Calculated properties

With r²SCAN+rVV10, we obtain for the lanthanum yttrium indium oxide La2YInO in P4/mmm an atomic volume of 24.6 Å^3/atom.
With DFT (r2SCAN), we obtain for CrMnRh4Ga2 in P4/mmm (remark: metallic, and in good metals electrons carry most of the heat) a B/G of 2.26, a longitudinal wave speed cL of 5.68 km/s, a transverse acoustic velocity of 3.00 km/s, a Debye velocity of 3.35 km/s, a Debye characteristic temperature of 418 K and a minimum phonon thermal conductivity of 1.1 W/(m K).
Calculations on Rb2Mg2S3 in C2/m with r²SCAN+rVV10 yield a calculated bandgap energy of 2.83 eV.
Calculations on intermetallic LaNi6Al6 in Immm with DFT (r2SCAN) yield a n(La 5d) per atom summed over filled states of 2.8, a centre of gravity of the occupied La 5d states with respect to the Fermi energy of -2.87 eV, a n(La 4f) per atom summed over filled states of 0.2, a centre of gravity of the occupied La 4f states with respect to the Fermi energy of -1.97 eV, a n(Ni 3d) per atom summed over filled states of 8.8 and a centre of gravity of the occupied Ni 3d states with respect to the Fermi energy of -2.10 eV.